compound, case, functional, remark, result
"ZnO, layered hexagonal, buckling suppressed by constraint, Sc dopant on 8.33% and compensating V_cation on 4.17% of cation sites", "zero external stress, random alloy modelled by one Zn42Sc4O48 SQS", HSE06 on r2SCAN+rVV10 geometries, this method missed its lab check, calculated band-gap energy (counting any defect levels) 2.96 eV
"oxygen-deficient monoclinic HfO2 (P21/c) with La at a cation fraction of 6.25%, compensating vacancies at 1.56% of the oxygen positions and plane-by-plane dopant filling of contiguous cation planes normal to the polar cell's b axis", "Hf30La2O63 periodic cell, no epitaxial constraint, relaxed lattice", HSE06 on r2SCAN+rVV10 geometries, not checked against measurements, calculated band-gap energy (counting any defect levels) 5.10 eV
antipolar orthorhombic (Pbca) ZrO2 with Mg on 6.25% of the cation sites and Mo on 6.25% of the cation sites, "stress-free, one quasi-random Zr28Mg2Mo2O64 cell", r2SCAN+rVV10, not checked against measurements, calculated band-gap energy (counting any defect levels) 2.29 eV
polar o-Hf0.5Zr0.5O2 with 12.5% of the cations replaced by Ga and 3.12% of the O sites left vacant as compensation, "(111) film, in-plane biaxial strain +2%, a single quasi-random Hf14Zr14Ga4O62 configuration, best (lowest) unconstrained path found for reversing P in 32 f.u.", HSE06 on r2SCAN+rVV10 geometries, the polar phase is strongly distorted, calculated band-gap energy (at the transition state) 5.32 eV